Calculations on a free-standing ZrO₂ slab (parent phase: monoclinic P21/c, orientation: (001), cation layers: 6) ((2×1) surface supercell, unpassivated, 1 Mg_Zr + 1 V_O per 54 Å², dopants in the top cation layer) with one-shot HSE06 on r²SCAN+rVV10 orbitals and geometries (remark: the same calculation in r2SCAN+rVV10 missed its lab check; the doped film is only metastable with the dopants in the middle) yield a segregation energy relative to the film centre, negative if favourable of -1.370 eV per Mg.
Calculations on a free-standing wurtzite (P6_3mc) ZnO(0001) slab with 7 cation layers (2×2 lateral cell, 2 adsorbed OH⁻ on the positive polar face and 2 H⁺ on the negative one, 1 Mg on Zn sites per 36 Å² in the first cation layer of the positive face) with r²SCAN on r²SCAN+rVV10 geometries (remark: the same calculation in r2SCAN+rVV10 missed its lab check) yield a segregation energy relative to the film centre, negative if favourable of -0.255 eV per Mg.